Simulation summary

We ran r²SCAN+rVV10 on sodium zirconium telluride (NaZr3Te6) in No. 162 and found that its net spin moment is 0.0 μB per atom.
When zirconium aluminum carbide (Zr4AlC3) in No. 194 is calculated with revTPSS, the net spin moment is 0.0 μB per atom.
When Ba3P6O6N8 in No. 147 is calculated with HSE06, the net spin moment is 0.0 μB per atom.
We ran r²SCAN on Ba4SbCl5 in No. 71 and found that its net spin moment is 0.0 μB per atom.
When copper(I) gallium oxide (CuGaO2) in No. 4 is calculated with r²SCAN, the net spin moment is 0.0 μB per atom.
When hafnium nitride (Hf3N) in No. 167 is calculated with r²SCAN, the net spin moment is 0.0 μB per atom.
We ran r²SCAN on MgTi2Rh3 in P4/mmm and found that its net spin moment is 0.0 μB per atom.
When magnesium vanadium oxide (MgV5O10) in No. 1 is calculated with r²SCAN+U+rVV10, the net spin moment is 0.4 μB per atom.
When Ag8BiGa7Te8S8 in No. 1 is calculated with HSEsol, the net spin moment is 0.0 μB per atom.
When lanthanum magnesium antimonide (LaMg3Sb3) in No. 148 is calculated with r²SCAN+rVV10, the net spin moment is 0.0 μB per atom.
We ran r²SCAN+rVV10 on niobium molybdenum oxide (Nb2MoO8) in No. 1 and found that its net spin moment is 0.0 μB per atom.
We ran r²SCAN on cesium silver titanium sulfide (Cs2Ag2TiS4) in No. 132 and found that its net spin moment is 0.0 μB per atom.
When intermetallic Fe17Ni12 in No. 217 is calculated with r²SCAN, the net spin moment is 2.0 μB per atom.
We ran r²SCAN on lanthanum cobalt bromide (La4CoBr5) in No. 12 and found that its net spin moment is 0.0 μB per atom.
We ran r²SCAN+rVV10 on AgPb4O4Cl in No. 85 and found that its net spin moment is 0.0 μB per atom.
We ran r²SCAN on UNi4In in F-43m (remark: the magnetic order is undecided) and found that its net spin moment is 0.0 μB per atom.
We ran vdW-DF3-opt2 on cesium rhodium phosphide (CsRhP) in No. 129 and found that its net spin moment is 0.0 μB per atom.
When Cu(BF4)F in No. 15 is calculated with r²SCAN, the net spin moment is 0.0 μB per atom.
We ran r²SCAN+U on monoclinic CuO in C2/c and found that its net spin moment is 0.0 μB per atom.
We ran r²SCAN+rVV10 on ordered Zr0.25Ti0.75N in No. 221 and found that its net spin moment is 0.0 μB per atom.
When ordered AgIn0.5Ga0.5S2 in No. 82 is calculated with r²SCAN+rVV10, the net spin moment is 0.0 μB per atom.
When Mg8RuIr7F48 in R-3 is calculated with r²SCAN (remark: the magnetic order is undecided), the net spin moment is 0.1 μB per atom.
When CuPtAsSe2 in No. 36 is calculated with r²SCAN+rVV10, the net spin moment is 0.0 μB per atom.
We ran r²SCAN+rVV10 on potassium silver tin selenide (K2Ag2SnSe4) in No. 13 and found that its net spin moment is 0.0 μB per atom.